Simulation summary

3C-silicon carbide, Nb on the C site, q = +3, Nb relaxed into a vacancy–Nb_i-like complex, phonon–electron scattering omitted, n_def = 1 × 10^20 cm^-3
functional: PBEsol (partly with r²SCAN force constants) + T-matrix and Boltzmann transport
remark: the same calculation in r2SCAN missed its lab check on dopants that give free carriers; may not be converged in the phonon mesh
lattice thermal conductivity at 300 K with defect scattering from the mass difference only: 197 W/m-K